First-principles data

InNb₃ (Cmmm, No. 65) by DFT-LDA (remark: doubtful: it includes the strain energy of another functional's geometry) → total-energy difference E − E_P4/mmm 68.71 meV atom⁻¹